Calculated properties

Compound & Space group & System & Theory & Calculated band gap E$_{g}$ [eV] & measured \\
\hline
HfSn$_{3}$O$_{8}$ & No. 65 & -1.5% biaxial strain in the (100) plane & GGA-PBEsol & 2.06 & - \\
C$_{6}$H$_{4}$ClNO$_{2}$ & No. 2 & - & HSE06+D3 & 4.54 & - \\
Ga$_{2}$Al$_{2}$P$_{3}$Sb & No. 160 & - & B3LYP & 1.21 & - \\
Ga5AsSb4 & I-4 & +0.75% biaxial strain in the (110) plane & HSE & 0.66 & unstrained GaAs0.2Sb0.8 (alloy, F-43m): band gap 0.68 eV (polycrystal, 300 K, optical) \\
MoCu$_{3}$RuNi$_{3}$ & No. 8 & - & r²SCAN & 0.00 & - \\
CdBiSeS & R3m & - & r²SCAN & 0.00 & - \\
Rh2Ga2Sn & P-3m1 & - & SG4 & 0.00 & - \\
Ir$_{8}$Cu & No. 139 & - & GGA-PBEsol & 0.00 & - \\
CdPbO2 & Pmm2 & at 8 GPa & HSE06+D3 & 1.59 & - \\
InGa$_{3}$Al$_{3}$As$_{7}$ & No. 160 & -0.75% biaxial strain in the (0001) plane & HSE & 1.23 & - \\
NaC9H7O7 & P-1 & -1% uniaxial strain along [001] & DD-r2SCANH & 6.18 & - \\
Hg3Zn4Te7 & R3m & R3m order with 29% unlike pairs & HSE & 0.76 & - \\
Mn$_{3}$FePt$_{4}$ & No. 123 & on the lattice of Mn3FeCo4 & TASK & 0.00 & - \\
Sr$_{2}$Te$_{3}$ & No. 2 & on the lattice of Sr2Se3 & HSE & 0.82 & - \\
Rb$_{2}$Al$_{2}$BiAsH$_{2}$ & No. 6 & - & HSE & 1.87 & - \\
CuAuAl$_{2}$Se$_{4}$ & No. 82 & at 4 GPa & HSE & 2.00 & - \\
In$_{3}$Te$_{4}$ & No. 166 & -3% uniaxial strain along [0001] & HSE06+D3(BJ) & 0.00 & - \\
ordered GeSe$_{0.75}$Te$_{0.25}$ & No. 6 & +1.6% uniaxial strain along [010] & r2SCAN+rVV10 & 0.77 & - \\
Hf$_{3}$PtS$_{2}$Se$_{6}$ & No. 10 & +1% uniaxial strain along [010] & r2SCAN50 & 3.10 & - \\
PdFe6 & C2/m & - & PBEsol+DMFT & 0.00 & - \\
ZrSnPtS$_{6}$ & No. 156 & +1% biaxial strain in the (0001) plane & MVS & 1.17 & - \\
Nb$_{2}$W$_{2}$S$_{7}$Se & No. 156 & +1.8% shear strain between [1-100] and [0001] & DFT-LDA & 0.00 & - \\
Mo2WSnS8 & Amm2 & - & rVV10 & 0.00 & - \\
Ti$_{3}$GaC & No. 221 & - & HSE & 0.00 & - \\